monoclinic Mg<sub>4</sub>CdZnO<sub>6</sub> (P2/m, monoclinic), neutral O-site vacancy (site 2 of 4), 24-atom cell, μ<sub>i</sub> = μ<sub>i</sub>(pure element) | r2SCAN+rVV10 (remark: doubtful: it includes the strain energy of another functional's geometry) | formation energy E<sub>f</sub> 4.91 eV